Simulation summary

When rock-salt PbSe (space group Fm-3m) is calculated with HSE06, the calculated widest gap near the Fermi level is 0.690 eV and the calculated gap between filled and empty levels is 0.690 eV. As measured, it has a band gap of 0.27 eV (cubic, 300 K).
When nickel on the germanium site in chalcopyrite magnesium germanium arsenide (sublattice concentration 1/8) is calculated with LDA, the calculated widest gap near the Fermi level is 0.256 eV and the calculated gap between filled and empty levels is 0.000 eV.
When sulfur on the fluorine site in rubidium hexafluorozirconate (space group P$\bar{3}$m1, No. 164) (sublattice concentration 1/18) is calculated with HISS, the calculated widest gap near the Fermi level is 3.344 eV, the calculated gap between filled and empty levels is 2.999 eV, the net spin moment of the cell is 1 μB and the largest spin moment on one atom is 0.729 μB.
We ran HSE06 on a neutral hydrogen interstitial in Y$_3$Sc$_2$In$_2$N$_7$ (space group R3m, No. 160) (42-atom supercell) and found that its calculated widest gap near the Fermi level is 1.694 eV and its calculated gap between filled and empty levels is 0.000 eV.
We ran MS1 on Be substituting for Mg in MgGeP2 (space group I-42d) (1 in 10) and found that its calculated widest gap near the Fermi level is 1.944 eV and its calculated gap between filled and empty levels is 1.944 eV. Experiment gives undoped MgGeP2 (sphalerite, F-43m) a band gap of 2.0 eV.
When phosphorus on the nitrogen site (site 3 of 6) in ScAlN$_2$ (space group Pm, No. 6) (sublattice concentration 1/12) is calculated with HSE06, the calculated widest gap near the Fermi level is 1.252 eV and the calculated gap between filled and empty levels is 1.252 eV.
When a neutral lithium interstitial in Cd$_3$Zn$_2$S$_3$Se$_2$ (space group Imm2, No. 44) (30-atom supercell) is calculated with HSE06, the calculated widest gap near the Fermi level is 1.905 eV and the calculated gap between filled and empty levels is 0.000 eV.
We ran ωB97X on K$_2$B$_2$Se$_7$ (space group P$\bar{1}$, No. 2) and found that its calculated widest gap near the Fermi level is 7.504 eV and its calculated gap between filled and empty levels is 7.504 eV.
When MgCdZnS3 (space group Cm) is calculated with DD-RSH-CAM, the calculated widest gap near the Fermi level is 3.819 eV and the calculated gap between filled and empty levels is 3.819 eV.
We ran HSE06 on tantalum on the nickel site (site 1 of 2) in alpha-nickel molybdate (sublattice concentration 1/4) and found that its calculated widest gap near the Fermi level is 1.074 eV, its calculated gap between filled and empty levels is 0.873 eV, its net spin moment of the cell is 7 μB and its largest spin moment on one atom is 1.732 μB. In experiments on undoped NiMoO4 (C2/m), the optical gap is 2.81 eV (powder, UV-Vis diffuse reflectance).
We ran HSE06 on a neutral magnesium-on-phosphorus antisite (site 1 of 3) in Mg$_5$P$_8$ (space group C2/m, No. 12) (26-atom supercell) and found that its calculated widest gap near the Fermi level is 0.454 eV and its calculated gap between filled and empty levels is 0.000 eV.
We ran HSEsol on rhombohedral BFO (space group R3c, No. 161) and found that its calculated widest gap near the Fermi level is 3.393 eV, its calculated gap between filled and empty levels is 3.393 eV and its largest spin moment on one atom is 4.037 μB. Measurements on BiFeO3 (R3c) find an ordered moment of 3.75 μB (R3c, for Fe).